A Ga monovacancy in monoclinic gallium oxide (4-fold O-coordinated Ga site, mean distance 1.84 Å, total magnetic moment 1 μB for q = 0 and 2 μB for q = -1, metastable configuration for q = 0) was studied in HISS (remark: one charge is never the lowest (negative U); may be a broken-symmetry spin state; the carrier's state changes on the way, so the curve is extrapolated; from an extrapolated curve; such barriers missed their lab check, and real ones can be far lower), where its classical capture barrier from the configuration-coordinate curves (electron capture at charge 0) equals 0.60 eV.